| compound | space group | system | method | result |
|---|---|---|---|---|
| alpha-aluminium oxide | R-3c, rhombohedral | Rh interstitial (Rh_i), charge +2, spin 1/2, about Ci symmetry, nucleus: Al with 6 O at 1.80 to 2.09 Å and 1 Rh at 2.27 Å, 2.27 Å from the atom with the most spin, mean of 2 alike | r2SCAN on HSE06 geometries | quadrupole coupling eQVzz/h of ²⁷Al -3.36 MHz; net spin on the atom (in its Voronoi cell) -0.004 electrons |
| β-Si3N4(0001) with 6.0 NH2 and 6.0 NH per nm² | - | reaction N-SiH(NH2)(NMe2)* + NH3 → N-SiH(NH2)2* + HNMe2 (co-reactant's ligand exchange; following N-H* + SiH(NMe2)3 → N-SiH(NMe2)2* + HNMe2 and then N-SiH(NMe2)2* + NH3 → N-SiH(NH2)(NMe2)* + HNMe2; the grafted Si is bonded to one NH of the surface), 1.50 nm² cell | r2SCAN+rVV10 | zero-point correction to the activation barrier (from the adsorbed state) -0.06 eV; zero-point correction to the transition-state energy (relative to the separated reactants) 0.01 eV; zero-point correction to the adsorption energy before reaction 0.06 eV; zero-point correction to the reaction energy (from the separated reactants to the separated products) 0.04 eV |